## rhombohedral Ca2GePd3(0001) surface (R-3m)
r2SCAN+rVV10 results
work function: 2.83 eV

## Mg2Si (Fm-3m)
the study of doping limits (r2SCAN, against HSE06's band edges) results
n-type doping limit below the conduction band minimum: -0.672 eV
p-type pinning level E_pin − E_VBM: -0.31 eV

## rhombohedral Ag3In3Mg (R-3)
DFT (r2SCAN) results
formation energy from the elements: -0.09 eV/atom

## tetragonal ordered Mg0.2Zn0.8Se(210) surface (I-4)
r2SCAN+rVV10 results
ionization potential: 6.07 eV

## Ba7Nb4MoO20 (P3m1)
a fit to the RPA's screening (on r2SCAN's bands) results
inverse screening length μ: 1.39 Å⁻¹

## HfIrCu (Cmcm), (112) surface
DFT (r2SCAN) results
work function: 3.71 eV

## C15 Fe2Y(331) surface (Fd-3m)
r2SCAN+rVV10 results
work function: 3.23 eV

## orthorhombic CoGeSm (Pnma)
DFT (r2SCAN) results
formation energy from the elements: -0.59 eV/atom

## rhombohedral O6SSr3 (R-3)
hybrid DFT (HSE06) results
theoretical band-gap energy: 5.72 eV

## triclinic La7Nb24O72V (P1)
DFT (r2SCAN) results
remark: the magnetic order is undecided
magnetization M: 0.02 μB per atom

## tetragonal CrPt2 (I4/mmm), ISPIN = 1
DFT (r2SCAN) results
average volume per atom: 14.0 Å³/atom

## monoclinic Ni5Ta(11-2) surface (C2/m), ISPIN = 1
r2SCAN+rVV10 results
work function: 5.01 eV

## La3SbI3 (I4132), (110) surface
DFT (r2SCAN) results
work function: 2.84 eV

## rhombohedral MnO3Zr(01-12) surface (R3c)
r2SCAN+U results
remark: may be polar
surface energy γ: 1.49 J m-2

## cubic MgPdSn (F-43m)
DFT (r2SCAN) results
magnetization M: 0.00 μB per atom

## hexagonal CaInLa(11-24) surface (P63/mmc)
DFT (r2SCAN) results
surface energy γ: 0.92 J m-2

## cubic HoPt7 (Fm-3m)
DFT (r2SCAN) results
average volume per atom: 16.1 Å³/atom

## rhombohedral InPr2Te (R-3m), neutral point defect V_In, In-rich
r2SCAN+rVV10 results
formation energy: 1.91 eV

## rhombohedral Ga7Te10 (R32), point defect Sb_Te
r2SCAN+rVV10, against HSE06's band edges results
E_C − E_D: 0.71 eV
acceptor charge transition level referenced to the VBM: 1.09 eV
deepest defect energy level (above the VBM or below the CBM, whichever is closer): 0.71 eV
defect emission peak energy: 0.90 eV
classical carrier capture barrier ΔE_b: 1.02 eV

## Na12Co4(TeO4)(CO3)4(PO4)3 (P1)
r2SCAN+U results
average volume per atom: 11.9 Å³/atom

## rhombohedral BBe3Fe2 (R-3m)
DFT (r2SCAN) results
formation energy from the elements: -0.23 eV/atom

## monoclinic Y5Zn2 (C2/c)
DFT (r2SCAN) results
remark: the magnetic order is undecided
maximum atomic magnetic moment μ_max: 0.06 μB
μ_0M_s: 0.04 T
absolute value of the spin polarization at E_F: 38 %
energy change from FM to the most stable non-FM ordering: 1 meV per magnetic atom

## hexagonal B6Hf2Y(11-26) surface (P6/mmm)
DFT (r2SCAN) results
work function: 3.55 eV

## orthorhombic Nb2O7Sr3(111) surface (Cmcm)
DFT (r2SCAN) results
surface energy γ: 1.14 J m-2